cyclo[C(C(CH)(CH3))CHCHC(CH3)CHCH]* → cyclo[C(C(CH)(CH3))CHCHC(CH2)CHCH]* + H* on Ru(10-11)
functional: optB88-vdW//rev-vdW-DF2
remark: the same calculation in rev-vdW-DF2 missed its lab check
intrinsic activation energy of the surface step, from the adsorbed reactant: 0.35 eV

the reaction CH3C(CH3)NH* → CH3C(CH3)N* + H* on Mo(110)
functional: rev-vdW-DF2
remark: this method missed its lab check
intrinsic activation energy of the surface step, from the adsorbed reactant: 0.57 eV
apparent activation barrier, referenced to the gas-phase reactant: -1.52 eV